First-principles data

In2 Po5 in #12, free-standing 2D crystal, 2 layers / PET-MAD-S 1.6+D3(BJ) (machine-learned potential) / cleavage energy E_cl 0.4 J m⁻²
ZrS2IBr in P-1, sheet, 1 layer / PET-OMAD-S+D3(BJ) (machine-learned potential) / cleavage energy E_cl 0.4 J m⁻²
TaS2H in R3m, sheet, 2 layers / HSE06+D3 / cleavage energy E_cl 0.3 J m⁻²
I1 Np1 O1 in #129, free-standing 2D crystal, 3 layers / r2SCAN+D3(BJ) / cleavage energy E_cl 0.3 J m⁻²
Mo2 Nb2 O11 in #166, free-standing 2D crystal, 1 layer / rVV10 / cleavage energy E_cl 0.5 J m⁻²
Cl6 Cu2 Sn1 in #148, free-standing 2D crystal, 1 layer / PET-OMat-S+D3(BJ) (machine-learned potential) / cleavage energy E_cl 0.3 J m⁻²
1T-HfTe2, free-standing 2D crystal, 2 layers / r2SCAN+D3(BJ) / cleavage energy E_cl 0.4 J m⁻²
Se2 Ta1 in #166, free-standing 2D crystal, 4 layers / vdW-DF2 / cleavage energy E_cl 0.3 J m⁻²
Hg1 Se1 in #62, free-standing 2D crystal, 3 layers / HSE06+D3 / cleavage energy E_cl 0.3 J m⁻²
Br1 H1 Hf1 Se1 in #160, free-standing 2D crystal, 1 layer / MACE-MPA-0+D3(BJ) (machine-learned potential) / cleavage energy E_cl 0.4 J m⁻²
PtNb2S4Se2 in C2/m, sheet, 2 layers / r2SCAN+D3(BJ) / cleavage energy E_cl 0.5 J m⁻²
Mo1 S10 Ta2 W2 in #8, free-standing 2D crystal, 2 layers / r2SCAN+D3(BJ) / cleavage energy E_cl 0.5 J m⁻²
Pt1 S1 Se1 in #6, free-standing 2D crystal, 2 layers / HSE06+D3 / cleavage energy E_cl 0.4 J m⁻²
NbBSe in R-3m, sheet, 2 layers / rev-vdW-DF2 / cleavage energy E_cl 0.4 J m⁻²
Au2 F8 Mg1 in #12, free-standing 2D crystal, 2 layers / r2SCAN+D3(BJ) / cleavage energy E_cl 0.4 J m⁻²
Ag1 P2 Sc1 Se6 in #163, free-standing 2D crystal, 2 layers / rVV10 / cleavage energy E_cl 0.4 J m⁻²
F2 Mn1 O6 S2 in #147, free-standing 2D crystal, 3 layers / r2SCAN+D3(BJ) / cleavage energy E_cl 0.2 J m⁻²
Mo1 Se4 Ta1 in #6, free-standing 2D crystal, 3 layers / rVV10 / cleavage energy E_cl 0.5 J m⁻²
Bi1 Sb3 Se4 Te2 in #8, free-standing 2D crystal, 1 layer / rVV10 / cleavage energy E_cl 0.4 J m⁻²
4Hb-TaS2, free-standing 2D crystal, 2 layers / r2SCAN+D3(BJ) / cleavage energy E_cl 0.5 J m⁻²
Cl3 Ti1 in #15, free-standing 2D crystal, 2 layers / r2SCAN+D3(BJ) / cleavage energy E_cl 0.2 J m⁻²
InGaSTe in R3m, sheet, 3 layers / PET-MAD-S 1.6+D3(BJ) (machine-learned potential) / cleavage energy E_cl 0.4 J m⁻²
Hf1 Pt1 S3 Se1 in #6, free-standing 2D crystal, 2 layers / r2SCAN+D3(BJ) / cleavage energy E_cl 0.4 J m⁻²
Mo1 S4 W1 in #8, free-standing 2D crystal, 2 layers / rev-vdW-DF2 / cleavage energy E_cl 0.4 J m⁻²
Cl2 Pt1 S2 in #12, free-standing 2D crystal, 2 layers / SevenNet-l3i5+D3(BJ) (machine-learned potential) / cleavage energy E_cl 0.2 J m⁻²
B1 Se2 Ta2 in #166, free-standing 2D crystal, 2 layers / rVV10 / cleavage energy E_cl 0.5 J m⁻²
KSnFI2 in P21/m, sheet, 1 layer / rVV10 / cleavage energy E_cl 0.3 J m⁻²
Bi1 Br1 S1 in #11, free-standing 2D crystal, 2 layers / HSE06+D3 / cleavage energy E_cl 0.2 J m⁻²
F2 Hf1 O6 P2 in #164, free-standing 2D crystal, 3 layers / r2SCAN+D3(BJ) / cleavage energy E_cl 0.3 J m⁻²
Hf2 S4 Te2 V1 in #12, free-standing 2D crystal, 1 layer / rVV10 / cleavage energy E_cl 0.3 J m⁻²
Ge2 S3 Sb1 in #11, free-standing 2D crystal, 2 layers / r2SCAN+rVV10 / cleavage energy E_cl 0.4 J m⁻²
Al1 Ga1 S1 Se1 in #164, free-standing 2D crystal, 1 layer / MACE-MPA-0+D3(BJ) (machine-learned potential) / cleavage energy E_cl 0.3 J m⁻²